{"formula": "orthorhombic SnO(111) slab", "sg": "Cmce, orthorhombic", "case": "SnO-terminated, with O beneath", "xc": "r2SCAN+rVV10", "specific surface energy [J m⁻²]": 0.29}
{"formula": "monoclinic KGdGeS4(10-1) slab", "sg": "P2_1, monoclinic", "case": "Gd-terminated, with S beneath, from the bulk band edges", "xc": "HSE06", "E_vac − E_CBM [eV]": 2.44}
{"formula": "monoclinic NiV2S4(100) slab", "sg": "C2/m, monoclinic", "case": "terminated by a half layer of Ni, with S beneath", "xc": "r²SCAN", "change in distance of the outermost Ni atoms from the slab midplane on relaxation [Å]": -0.57}
{"formula": "monoclinic Ni3GeS4(111) slab", "sg": "C2, monoclinic", "case": "S-terminated, with 3 S beneath, from the bulk band edges", "xc": "r²SCAN", "E_vac − E_CBM [eV]": 5.78}
{"formula": "nowackiite (Cu6Zn3As4S12)", "case": "point defect Se_As, Wyckoff position 9b at (0.16, 0.12, 1.0)", "xc": "r2SCAN with HSE06 band edges", "remark": "further charges may be stable", "ε(+/0) − E_v [eV]": 0.36, "E_c − ε(+/0) [eV]": 1.27, "ε(0/−) − E_v [eV]": 0.76, "E_c − ε(0/−) [eV]": 0.88, "ε(−/3−) − E_v [eV]": 1.34, "E_c − ε(−/3−) [eV]": 0.29}
{"formula": "AlN", "case": "point defect Ta_Al", "xc": "r2SCAN with HSE06 band edges", "zero-phonon line for hole capture in charge state +1 [eV]": 3.46, "relaxation energy for hole capture in charge state +1 [eV]": 0.82, "average phonon energy for hole capture in charge state +1 [meV]": 86, "Huang–Rhys factor S (lower bound, hole capture, q = +1)": 9.5, "classical nonradiative hole-trapping barrier (defect charge +1 before capture) [eV]": 2.14, "luminescence band maximum for radiative capture of a hole by the defect with charge +1 [eV]": 2.64}
{"formula": "orthorhombic Ba4MgSi2N6", "sg": "Fddd, orthorhombic", "case": "point defect V_Mg, growth conditions most conducive to defect formation", "xc": "r2SCAN with HSE06 band edges", "formation energy at the VBM for charge state +3 [eV]": 2.10, "formation energy at the VBM for charge state +1 [eV]": 3.67, "formation energy at the VBM for charge state 0 [eV]": 3.73, "formation energy at the VBM for charge state -1 [eV]": 4.50, "formation energy at the VBM for charge state -2 [eV]": 5.69}
{"formula": "MgHg3S4", "sg": "P-43m", "case": "(110) surface, ending in MgHgS2 over Hg2S2, from the bulk band edges", "xc": "r2SCAN+rVV10", "VBM depth below vacuum [eV]": 5.99}
{"formula": "1T-ZrS2", "sg": "P-3m1, trigonal", "case": "point defect Li_i", "xc": "r2SCAN+rVV10 with HSE06 band edges", "ε(+/0) − E_v [eV]": 1.66, "E_c − ε(+/0) [eV]": 0.02}
{"formula": "monoclinic Cu2Al2TeS3", "sg": "C2, monoclinic", "case": "point defect V_S, 4c site (0.25, 0.28, 0.74), most favorable growth conditions for this defect", "xc": "r2SCAN with HSE06 band edges", "remark": "further charges may be stable", "E_form (E_F at midgap) [eV]": 2.03}
{"formula": "ZrSnS4", "sg": "Pmn21", "xc": "HSE06", "calculated band gap energy E_g of the free-standing monolayer [eV]": 1.16}
{"formula": "magnesium palladium platinum oxide (MgPdPt2O6)", "sg": "Cmmm, orthorhombic", "case": "Er-for-Pd substitution, at the chemical potentials of the host's decomposition phases", "xc": "r2SCAN with HSE06 band edges", "remark": "further charges may be stable", "formation energy at the VBM for charge state +1 [eV]": 2.30}
{"formula": "trigonal Mg3Ta6O11(01-11) slab", "sg": "P-3m1, trigonal", "case": "Ta4O5-terminated, with Mg beneath, from the bulk band edges", "xc": "r²SCAN", "VBM depth below vacuum [eV]": 3.44}
{"formula": "monoclinic KCu3Te2", "sg": "C2/m, monoclinic", "case": "point defect H_i", "xc": "r2SCAN with HSE06 band edges", "unpaired-electron count n_unp at a net charge of 0": 1, "unpaired-electron count n_unp at a net charge of -1": 0.00}
{"formula": "monoclinic LiGaW2O8", "sg": "P2/c, monoclinic", "case": "point defect Tb_Li, growth conditions most conducive to defect formation", "xc": "r2SCAN with HSE06 band edges", "E_form (E_F at midgap) [eV]": -1.08}
{"formula": "triclinic ZnIn2Te3Se", "sg": "P1, triclinic", "case": "point defect H_i", "xc": "r2SCAN+rVV10 with HSE06 band edges", "ε(+/−) − E_v [eV]": 1.14, "E_c − ε(+/−) [eV]": 0.50}
{"formula": "rhombohedral Sr7Hf(BO3)6", "sg": "R-3, rhombohedral", "case": "point defect Al_Hf", "xc": "r2SCAN with HSE06 band edges", "remark": "further charges may be stable", "unpaired-electron count n_unp at a net charge of 0": 1, "unpaired-electron count n_unp at a net charge of -1": 0.00}
{"formula": "Ti6CN2", "sg": "P42/mnm", "case": "(100) surface, ending in 3 Ti over CN2", "xc": "r²SCAN", "change in distance of the outermost Ti atoms from the slab midplane on relaxation [Å]": -0.26}
{"formula": "orthorhombic Rb2BeF4(100) slab", "sg": "Pnma, orthorhombic", "case": "Rb-terminated, with F beneath, from the bulk band edges", "xc": "HSE06", "VBM depth below vacuum [eV]": 7.88}
{"formula": "triclinic SrBi6O4(PO4)4", "sg": "P-1, triclinic", "case": "neutral point defect V_P, P-rich chemical potentials, position 2i, (x, y, z) = (0.35, 0.4, 0.26)", "xc": "r²SCAN", "formation energy before relaxation [eV]": 16.30, "ΔM_net [μ_B]": 1}
{"formula": "tetragonal Cd4BeSe5", "sg": "I-4, tetragonal", "case": "point defect Li_Be", "xc": "HSE06", "remark": "further charges may be stable", "ε(+/−) − E_v [eV]": 0.15, "E_c − ε(+/−) [eV]": 1.83}
{"formula": "HfO2", "sg": "Pca21", "case": "Ti on Hf's site next to interstitial H", "xc": "HSE06", "remark": "the host may rearrange around Ti_Hf(+2)", "E_bind (positive = bound) for Fermi level at the host's own trapped hole's level [eV]": 0.06}
{"formula": "alpha-quartz SiO2", "sg": "P3221", "case": "C on O's site next to F on O's site", "xc": "r²SCAN", "remark": "the host may rearrange around C_O–F_O(+3); C_O–F_O(+3) may not be converged", "metastable ε(3+/2+) − E_v [eV]": 0.30}
{"formula": "cubic Cu2ZnO4", "sg": "Fd-3m, cubic", "xc": "r²SCAN", "formation energy per atom [eV per atom]": -0.93}
{"formula": "tetragonal ScCoC2(001) slab", "sg": "P4/nmm, tetragonal", "case": "ScC-terminated, with C beneath", "xc": "r²SCAN", "work function φ [eV]": 3.47}
{"formula": "tetragonal BaLa2Ta2N6(001) slab", "sg": "I4/mmm, tetragonal", "case": "terminated by a half layer of Ba, with 2 N beneath", "xc": "r²SCAN", "work function φ [eV]": 0.98}
{"formula": "tetragonal Mg6CdZnO8", "sg": "P4/mmm, tetragonal", "case": "point defect N_O, Wyckoff position 2f (0, 0.5, 0)", "xc": "DD-RSH-CAM", "remark": "further charges may be stable", "ε(0/−) − E_v [eV]": 1.91, "E_c − ε(0/−) [eV]": 2.68}
{"formula": "PdZrF6", "sg": "R-3", "case": "(0001) surface, ending in half a plane of Pd over 3 F, from the bulk band edges", "xc": "r²SCAN", "VBM depth below vacuum [eV]": 8.23}
{"formula": "BaPdTe", "sg": "I41md", "case": "Br on Te's site", "xc": "r2SCAN+rVV10 with HSE06 band edges", "ε(+/0) − E_v [eV]": 1.07, "E_c − ε(+/0) [eV]": 0.01}
{"formula": "cubic ordered Ga0.875Al0.125P", "sg": "F-43m, cubic", "xc": "r²SCAN", "formation energy per atom [eV per atom]": -0.55}
{"formula": "RhAs2", "sg": "P21/c", "case": "Se on As's site, site 4e at 0.34 0.63 0.13", "xc": "r2SCAN with HSE06 band edges", "remark": "further charges may be stable", "ε(+/0) − E_v [eV]": 0.71, "E_c − ε(+/0) [eV]": 0.01}
{"formula": "monoclinic Cu2CdGeTe2Se2", "sg": "C2, monoclinic", "case": "vanadium dopant on a Cu site", "xc": "r2SCAN+rVV10 with HSE06 band edges", "remark": "further charges may be stable", "300 K emission peak width (FWHM) for capture of a CBM electron by the +2 charge state [eV]": 0.23}